We ran r²SCAN+SOC on a Pt dopant on an Ir site (Pt_Ir) in YIrSn (Pnma) (sublattice concentration 1/8) and found that its electronic density of states near the Fermi level (within about 0.4 eV) is 0.529 states/eV per atom. We ran HSE06 on Al2Ga3Sb3Se3 (Pmm2) (remark: doubtful: it includes the strain energy of another functional's geometry) and found that its excess enthalpy over a mechanical mixture of Pmm2 Al5Sb3Se3 and Pmm2 Ga5Sb3Se3 is 19.51 meV/atom. When a Co5NiGa6(010) slab (Cmmm) (t_film = 12.0 Å) is calculated with HSE06 (remark: doubtful: it includes the strain energy of another functional's geometry), the surface energy is 1.02 J m⁻². We ran PBEsol on a Cr dopant on a W site (Cr_W) (site 2 of 3) in TiW7 (P-4m2) (sublattice concentration 1/28) and found that its electronic density of states near the Fermi level (within about 0.4 eV) is 0.673 states/eV per atom. Measurements on undoped Bi2Se3 (tetradymite, R-3m) find a band gap of 0.27 eV (298 K). We ran HSE06 on a Zn dopant on a Bi site (Zn_Bi) in rhombohedral Bi2Se3 (R-3m) (sublattice concentration 1/14) and found that its calculated width of the largest electronic gap close to E_F is 0.992 eV and its calculated E_LUMO − E_HOMO is 0.000 eV. We ran HSE06 on a SrRh2As2(110) slab (P21/c) (t_film = 7.8 Å) and found that its calculated VBM–CBM gap is 0.00 eV. When RhPtNiGa (F-43m) is calculated with PBEsol, the electronic density of states near the Fermi level (within about 0.4 eV) is 1.144 states/eV per atom, the spin polarization around the Fermi energy is -40.98 % and the maximum local spin moment is 0.578 μB. When a honeycomb layered Na3SbCo2O6(010) slab (t_film = 13.6 Å) is calculated with HISS, the ionization potential is 5.66 eV. We ran r2SCAN on a neutral missing Ni atom (v_Ni) in MnFe4Co2Ni (I4/mmm) (32 atoms/cell) and found that its mean outward relaxation of the nearest neighbours around the defect is -0.107 angstrom and its greatest distance moved by any host atom is 0.107 angstrom. When Zr2Sn (I4/mcm) is calculated with v2-sregTM, the electronic density of states near the Fermi level (within about 0.2 eV) is 0.467 states/eV per atom. When a Se dopant on a N site (Se_N) in CuBC4N4 (P-43m) (dopant: Se, 12.5%) is calculated with DD-r²SCANH (remark: doubtful: the cells may differ in a second way, such as a distortion that only some of them made, so their differences needn't come from the stated change), the calculated width of the largest electronic gap close to E_F is 3.223 eV and the calculated E_LUMO − E_HOMO is 3.223 eV. When HfNbZr2Ti4As4 (Amm2) is calculated with PET-MAD-S 1.6 (machine-learned potential), the Hill-averaged shear modulus G_H is 60.02 GPa, the Young's modulus E in the Hill approximation is 155.5 GPa, the highest Γ-point phonon frequency of the simulation cell is 345.7 cm⁻¹, the excess enthalpy over a mechanical mixture of Cmcm HfZrTi2As2 and Cmcm NbZrTi2As2 is -1.681 meV/atom, the isotropic Poisson ratio (VRH) is 0.295 and the polycrystalline longitudinal sound velocity is 5.221 km s⁻¹.